InGaZnO₄ in the amorphous state, In atom (neighbours O at 2.10, 2.17, 2.21, 2.30 and 2.57 Å; nearest metal Zn at 3.05 Å; 1.95 Å from the defect) with the most spin in its sphere at an O vacancy holding one H (charge 0; as H on metal; the missing O was bonded to 2 In and 1 Zn; nearest metals In at 2.0 Å, In at 2.0 Å, Zn at 2.2 Å, Ga at 2.9 Å and Ga at 3.0 Å)
functional: r2SCAN
remark: not checked against measurements; a learned potential made the glass; it may ionize in a larger cell; this method's Ga and In couplings were 30 to 70% too small in two measured radicals; the isotropic part lacks core polarization; this form is never the stable one in HSE06
isotropic hyperfine parameter a for In-115: 2542 MHz
principal hyperfine parameter Aii of ¹¹⁵In (smallest in magnitude): 2477 MHz
¹¹⁵In A-tensor principal value (middle by absolute value): 2482 MHz
largest-magnitude eigenvalue of the In-115 hyperfine matrix: 2667 MHz

dried amorphous SiO2, with strained, exposed Si and 1.4 free OH per nm², N atom (bonded to 2 C and Zr) of intact adsorbed ZrCp(NMe2)3, coverage 0.69 per nm²
functional: r2SCAN on r2SCAN+rVV10 geometries
remark: one small patch, and a learned potential made the glass; the surface is metastable, as it has a lower form; partly dissociated, with a bond stretched by over 18%; at best metastable, as a reacted form is lower
N Bader charge (ground state): -1.26 e
q_Bader(N) with the core hole (hole charge included): -1.21 e
increase in the adsorbate's Bader electron population with the core hole (an overestimate of the charge transfer): 0.15

missing N atom near the interface of a HfO₂ film on GaN(0001), 3.5 Å into GaN from interface 2, N-polarity (000-1) face of GaN touching HfO₂, 4 bonds to Ga
functional: HSE06
remark: one site in one model; one charge is only metastable; this method missed its lab check; includes rebonding
ε_vert(+1→0) − E_VBM(GaN): 3.91 eV
E_relax after vertical transition (+1 → 0): 0.64 eV
ε_vert(0→+1) − E_VBM(GaN): 2.28 eV
E_relax after vertical transition (0 → +1): 0.99 eV
mass-weighted structural difference between the equilibrium geometries in charge states +1 and 0: 9.0 amu^½ Å

bixbyite In2O3 (Ia-3), Be on In's site, C2-symmetric In site, charge +3, Be relaxed off the site, no free-carrier scattering, 1e20 defects/cm³
functional: PBEsol (partly with r2SCAN force constants) + T-matrix and Boltzmann transport
remark: the same calculation in r2SCAN missed its lab check on dopants that give free carriers; the defect's scattering is probably a little low
mean defect-induced phonon scattering rate at 0.5 THz: 0.17 ns⁻¹
mean defect-induced phonon scattering rate at 1 THz: 2.7 ns⁻¹
mean defect-induced phonon scattering rate at 1.5 THz: 13 ns⁻¹
mean defect-induced phonon scattering rate at 2 THz: 57 ns⁻¹
mean defect-induced phonon scattering rate at 3 THz: 130 ns⁻¹
mean defect-induced phonon scattering rate at 4 THz: 130 ns⁻¹